DFT results

r²SCAN+rVV10 run on bare a-Al2O3 surface, surface O atom (bonded to 2 Al, and to O of the adsorbate; level with the adsorbate-free surface's top heavy atom) beside adsorbed atomic O, surface coverage 0.90 nm⁻² (remark: one small patch, and a learned potential made the glass) finished: length of the shortest oxygen–aluminum bond = 1.80 Å, longest O-Al bond distance = 1.87 Å, d(O–O) to the adsorbate = 1.55 Å
r²SCAN on r²SCAN+rVV10 geometries run on pristine molybdenum (110) substrate, surface Mo atom (bonded to 10 Mo, and to Cl of the adsorbate; level with the adsorbate-free surface's top heavy atom; one of 4 alike) beside the adsorbed product of the step BCl3 → BCl2* + Cl*, surface coverage 0.89 nm⁻² (remark: the product may have lower forms) finished: ground-state QTAIM charge of Mo = 0.11 e, Bader charge on core-ionised Mo, counting the hole's positive charge = -0.31 e, highest minus lowest initial-state Mo 3d5/2 core-level shift (CLS) among like atoms = 0.08 eV
rev-vdW-DF2 run on decomposition of surface-bound CHCHCCHCHO to surface-bound CCHCCHCHO and hydrogen adatom on Ru(0001) (remark: this method missed its lab check) finished: forward barrier Ea,fwd, referenced to the adsorbed reactant = 0.36 eV
PBEsol run on Ag_5 adsorbed on O-for-N substituted TiN(111) (the next N layer fully replaced by O), no reaction with the surface (remark: the same calculation in r2SCAN+rVV10 missed its lab check; the flat form may be barely stable, or a saddle; an idealized termination; the flat form isn't level) finished: energy of the heaped or upright form less the flat-lying form = -0.71 eV
ωB97M-V//ωB97X-D3(BJ) run on gas-phase silylation reaction Al(CH3)2Cl + Si2H6 → Al(SiH3)(CH3)2 + SiH3Cl finished: ratio of the Eckart tunneling-corrected to the uncorrected rate constant for the highest TS at 100 °C = 1.1, ratio of the Eckart tunneling-corrected to the uncorrected rate constant for the highest TS at 200 °C = 1, ratio of the Eckart tunneling-corrected to the uncorrected rate constant for the highest TS at 300 °C = 1, ratio of the Eckart tunneling-corrected to the uncorrected rate constant for the highest TS at 400 °C = 1
optB88-vdW//r²SCAN+rVV10 run on Cu2O(100) with 5.6×10¹⁴ cm⁻² bridging OH (copper native oxide model), reaction Ru(tmm)(CO)3 → Ru(tmm)(CO)2* + CO (Ru(tmm)(CO)3 = tricarbonyl(trimethylenemethane)ruthenium) at a full inhibitor layer of acetylacetone (enol) (bound by Hacac + OH* → C5H7O2* + H2O; 2.8 per nm²), less one molecule per cell,, surface cell area 1.43 nm² (remark: not checked against measurements; from a constrained structure, not a true saddle) finished: transition-state energy referenced to the reactants at infinite separation = 0.93 eV, activation barrier from the adsorbed state = 1.74 eV, ΔETS = ETS(with inhibitor) − ETS(without inhibitor), best site on each surface = 0.27 eV
r²SCAN ΔSCF on HSE06 geometries run on interface model of orthorhombic Hf0.5Zr0.5O2(100) on a-SiO2, mean line of the regular Zr atoms inside the orthorhombic Hf0.5Zr0.5O2 in a stack (remark: one small model of the interface; the alloy is an ordered stand-in) finished: difference of the Zr 3d binding energy from that of gaseous ZrF4 (the solid's counted from the valence band maximum of orthorhombic Hf0.5Zr0.5O2, and the gas's from the vacuum level) = -11.14 eV
transition-state theory on r²SCAN+rVV10 run on amorphous Si3N4 surface with 4.3 NH2 nm⁻² and 4.3 NH nm⁻², reaction [C5H7O2]* + WF6 → F* + [C5H7O2]WF5 at a full inhibitor layer of acetylacetone (enol) (bound by Hacac + NH2* → C5H7O2* + NH3; 3.4 per nm²), less one molecule per cell,, 10 Pa gas pressure, 1.16 nm² cell (remark: not checked against measurements; from a constrained structure, not a true saddle; its edge-sharing tetrahedra may be unusually reactive; one patch of a glass that a learned potential made; the slab has a lower form; with estimated vibrations) finished: lg(r_net / s⁻¹) per site, competing pathways excluded, T = 250 °C = -18.7, lg(r_net / s⁻¹) per site, competing pathways excluded, T = 400 °C = -14.3, lg(r_net / s⁻¹) per site, competing pathways excluded, T = 550 °C = -11.5